1. isolated slab with 6 metal-atom layers built from bulk ferroelectric Pca21 ZrO2 in the (100) orientation, polar axis c, 1×2 cell, bare, doped with 1 N for O and 1 F for O per 51 Å² cell, dopants in the second cation layer: r2SCAN+rVV10 (remark: not checked against measurements; the doped film is only metastable) average bond-vector distortion on doping, cation layer 1 counted from the dopant side 0.09 Å, average bond-vector distortion on doping, cation layer 2 counted from the dopant side 0.11 Å, average bond-vector distortion on doping, cation layer 3 counted from the dopant side 0.07 Å, average bond-vector distortion on doping, cation layer 4 counted from the dopant side 0.03 Å, average bond-vector distortion on doping, cation layer 5 counted from the dopant side 0.02 Å, average bond-vector distortion on doping, cation layer 6 counted from the dopant side 0.01 Å